Calculations on Ga7AlO12 (R-3) with r2SCAN+rVV10 yield a bulk modulus B_0 of 242 GPa.
Calculations on Sr16Hf7TeO32 (Pm) (no spin) with PBE0 yield a mass per unit volume of 6.35 g/cm³.
With r2SCAN+rVV10, we obtain for In2Se2S (R-3m) a mass per unit volume of 5.68 g/cm³, an energy relative to the most stable decomposition products of 34 meV per atom and a cohesive energy E_c of 3.41 eV atom⁻¹.
Calculations on NaCa6O6(O2) (P4/nmm) with r2SCAN+U (remark: the magnetic order is undecided) yield a magnetic moment of 0.07 μB per atom.
Calculations on the (111) surface of Cu3Al (I4/mmm) with DFT (r2SCAN) yield a WF of 4.66 eV.
Calculations on Li9Mo13O24 (C2/m) with r2SCAN+U yield a shear modulus G of 43 GPa and a tensile modulus of 112 GPa.
Calculations on Be4PoSe3 (I-42m) with r2SCAN+rVV10 yield a formation energy of -0.69 eV atom⁻¹.
Calculations on Co3NiIr2 (C2/m) with DFT (r2SCAN) yield a V/N of 12.2 Å3/atom.